{"formula": "Ag2NiAl3", "sg": "P3m1", "xc": "MACE-MPA-0 (machine-learned potential)", "V/N [Å³/atom]": 15.6}
{"formula": "SnZnTm", "sg": "P6_3/mmc", "xc": "DFT-PBEsol", "lattice parameter along the a axis [Å]": 4.617, "c-axis length [Å]": 7.090, "ρ [g cm⁻³]": 8.958, "⟨dNN⟩ [Å]": 2.844}
{"formula": "Al4Ga2P3Sb3", "sg": "P-4m2", "case": "P-4m2 order with 22% unlike pairs", "xc": "DFT-HSE06", "V/N [Å³/atom]": 24.5}
{"formula": "rhombohedral barium bismuthate", "sg": "R-3", "case": "-1% uniaxial strain along [0001]", "xc": "DFT-HSE06", "calculated band gap [eV]": 1.01}
{"formula": "Al2Ti6O", "sg": "Fm-3m", "xc": "SevenNet-0 (machine-learned potential)", "formation energy [eV/atom]": -0.83}
{"formula": "Fe2Hf", "sg": "Fd-3m", "case": "spins tetrahedral", "xc": "DFT-r2SCAN", "remark": "doubtful", "total energy with respect to the ferromagnetically initialised state [meV per Fe atom]": 274.0}
{"formula": "Au5Rh3", "sg": "I-4m2", "xc": "PBEsol+DMFT", "largest long-lived d-shell local moment in the paramagnetic state [Bohr magnetons]": 0.283, "max. d-shell μ_inst [Bohr magnetons]": 1.269, "mass enhancement m*/m": 1.296}
{"formula": "SnCaCl4", "sg": "C2/m", "case": "on the lattice of CaSnBr4", "xc": "DFT-HSE06", "calculated band gap [eV]": 3.93}